Ti2TaCu6 (#191) / DFT-PBEsol (remark: without LO-TO splitting) / highest zone-center phonon frequency: 273 cm-1
Heusler Co2MnGa (Fm-3m), +1.6% uniaxial strain along [110] / DFT-PBEsol / volume: 11.2 Å³/atom